Computed values

crystal  symmetry  system  theory  remark  result
Au2Zr  -  film with its surfaces parallel to the (110) planes, thickness ~10 Å, Pd replacing the outermost Au atoms  DFT (PBEsol)  -  work function Φ 4.24 eV
Ga2CoMg  -  film with its surfaces parallel to the (010) planes, slab thickness of about 7 Å, indexed in the ordered cell, Ga atoms nearest the surface replaced with Sn  TM  -  density of electronic states g(E) within roughly 0.2 eV on either side of the Fermi level 0.674 states/eV per atom
(010)-oriented Ni6Pt5Mn surface  Cmmm, #65  d_slab = 11.2 Å  r2SCAN meta-GGA  -  density of electronic states g(E) within roughly 0.2 eV on either side of the Fermi level 1.012 states/eV per atom; spin polarization P close to the Fermi level -61.24 %; largest on-site spin moment 3.846 μB
TaS2  R-3m  O substituting for S, 12.5% O  rVV10  -  density of electronic states g(E) within roughly 0.4 eV on either side of the Fermi level 0.489 states/eV per atom
La2Fe3  P-3m1  (10-10) surface, 7.0 Å film  r2SCAN meta-GGA  -  magnetization M 1.12 μB/atom
Ti5Co3Al2  P4/mmm  -  PET-OMat-S (machine-learned potential)  -  elastic constant C44 67.92 GPa; Voigt-Reuss-Hill Poisson ratio ν_VRH 0.327; polycrystalline longitudinal elastic wave velocity vl 6.083 km/s; vt (polycrystal) 3.084 km/s; Debye temperature from elastic wave velocities 422.4 K
LaPtSb  P63mc  neutral La vacancy, 24-atom cell, from the pure elements  optB88-vdW  doubtful: it includes the strain energy of another functional's geometry  E_form 4.21 eV
RbPdCuF5  Imma  neutral Pd-on-Cu antisite, 32-atom cell  r2SCAN meta-GGA  doubtful  density of electronic states g(E) within roughly 0.4 eV on either side of the Fermi level 0.133 states/eV per atom; spin polarization P close to the Fermi level -60.26 %; net spin magnetic moment per cell 0.968 μB; largest on-site spin moment 1.420 μB
BaMg6Ag4  P-6m2  neutral Ag-on-Mg antisite (12-fold site), 33-atom cell, from the pure elements  DFT (PBEsol)  -  E_form 0.16 eV
ZrSe3 (zirconium triselenide)  P21/m, #11  Co(Se) defect (site 2 of 3), 1-in-24 replacement  rVV10  doubtful: the moment doesn't fit the electron count, so bands are partly filled on this k-mesh  density of electronic states g(E) within roughly 0.4 eV on either side of the Fermi level 0.174 states/eV per atom; spin polarization P close to the Fermi level -15.80 %; net spin magnetic moment per cell 1.979 μB; largest on-site spin moment 1.647 μB
rhombohedral BiFeO3  R3c  Se substituting for Fe, 1 in 8  PBEsol+DMFT  -  maximum dynamically screened moment of a d shell in the paramagnetic state 4.743 μB; maximum equal-time d-shell moment 4.767 μB
CdIn2Se4  I-42m  neutral In vacancy (site 2 of 2), 28-atom cell, from the pure elements  AM05  doubtful: it includes the strain energy of another functional's geometry  E_form 3.67 eV
Ga7Te10  R32, #155  Mn(Ga) defect (site 1 of 3), 1-in-14 replacement  PBEsol0  -  calculated widest DOS gap near the Fermi level EF 1.243 eV; net spin magnetic moment per cell 6 μB; largest on-site spin moment 4.465 μB
Ca3Mg7Zn2  C2/m  neutral H interstitial, 36-atom cell, from the pure elements  MACE-MPA-0 (machine-learned potential)  doubtful: the cell, or its vacuum, may be too small for this result  E_form -0.45 eV
Ga2SeS  Pm, #6  2D sheet, 1-layer  HSE06+D3(BJ)  doubtful  orientationally averaged effective hole mass (harmonic average) 3.000 mₑ
ZnPdTi2  F-43m, #216  Ga(Zn) defect, 1-in-8 replacement  SOGGA  -  density of electronic states g(E) within roughly 0.4 eV on either side of the Fermi level 0.863 states/eV per atom; spin polarization P close to the Fermi level 72.00 %; net spin magnetic moment per cell 17.1 μB; largest on-site spin moment 1.081 μB
Sn5SSe4  C2/m  (100) surface, 12.1 Å film  HSE06 hybrid DFT  doubtful: the cells may differ in a second way, such as a distortion that only some of them made, so their differences needn't come from the stated change  EA 3.89 eV
SnW2S4Se2  P1, #1  Te(S) defect (site 4 of 4), 1-in-16 replacement  N12  doubtful: it includes the strain energy of another functional's geometry  substitution energy E_sub 0.56 eV
KTlTeSe4  Cm  neutral Te vacancy, 28-atom cell  optB88-vdW  -  calculated widest DOS gap near the Fermi level EF 0.607 eV; calculated gap between the highest occupied and lowest unoccupied levels 0.000 eV
(100)-oriented CsHO surface  Pnma, #62  d_slab = 8.8 Å  DFT-LDA  -  EA 1.14 eV
In4Al2N4SbP  Cm, #8  -  r2SCAN meta-GGA  -  mean bond length at the P site for 4-fold coordination 2.468 Å; mean bond length at the Sb site for 4-fold coordination 2.637 Å
Ta4FeRh  -  (101) film, about 8 Å thick  DFT (PBEsol)  -  lattice parameter a 6.122 Å; b 7.974 Å; ⟨dNN⟩ 2.480 Å; vertical distance between the top and bottom atoms 6.284 Å
Zn8Ir  I4/mmm, #139  -  PET-MAD-S 1.6 (machine-learned potential)  -  elastic constant C44 32.33 GPa; Voigt-Reuss-Hill Poisson ratio ν_VRH 0.414; polycrystalline longitudinal elastic wave velocity vl 3.586 km/s; vt (polycrystal) 1.375 km/s; Debye temperature from elastic wave velocities 192.9 K
Ti2Ge  P-62m  (10-10) surface, 6.0 Å film  DFT-LDA  -  work function Φ 3.76 eV
(001)-oriented Ga2Ba3Si4 surface  C2/m, #12  d_slab = 8.8 Å  r2SCAN+SOC  doubtful: it includes the strain energy of another functional's geometry  specific surface energy 0.56 J/m^2
MoAs2 (molybdenum diarsenide)  Cmc21, #36  (100) facet, d_slab = 9.7 Å  DFT (PBEsol)  -  specific surface energy 2.00 J/m^2
TcKRb2O4  I-4, #82  -  SevenNet-l3i5 (machine-learned potential)  -  GH 6.78 GPa; Young's modulus (Voigt–Reuss–Hill average) 18.64 GPa; elastic constant C11 51.82 GPa; elastic constant C12 14.30 GPa; elastic constant C13 19.14 GPa; elastic constant C33 26.11 GPa
(110)-oriented W4VTa3 surface  P4/mmm, #123  d_slab = 6.7 Å  HSE06 hybrid DFT  doubtful  density of electronic states g(E) within roughly 0.2 eV on either side of the Fermi level 0.690 states/eV per atom
Ni2PdFe2  P4/mbm, #127  -  DFT (PBEsol)  -  cell volume per atom 11.9 Å^3/atom
SnLa2Se5  -  film with its surfaces parallel to the (100) planes, slab thickness of about 12 Å, indexed in the ordered cell, Se atoms nearest the surface replaced with Te  DFT (PBEsol)  doubtful  work function Φ 5.22 eV
In3Al3PAs5  R3  Sn substituting for Al (site 3 of 3), 1 in 6  r2SCAN+rVV10  doubtful  net spin magnetic moment per cell 0.250 μB; largest on-site spin moment 0.041 μB
Al2Ag5  R-3m, #166  -  DFT (PBEsol)  -  elastic constant C33 194.7 GPa; elastic constant C44 30.17 GPa; Voigt-Reuss-Hill Poisson ratio ν_VRH 0.357; polycrystalline longitudinal elastic wave velocity vl 4.305 km/s; vt (polycrystal) 2.029 km/s; Debye temperature from elastic wave velocities 267.9 K